- monoclinic VSi5C5Sn in Cm, no. 8: PBEsol formation energy from the elements 0.2 eV atom⁻¹
- orthorhombic ZnCdSb2O7 in Imma, no. 74: r2SCAN formation energy from the elements -1.5 eV atom⁻¹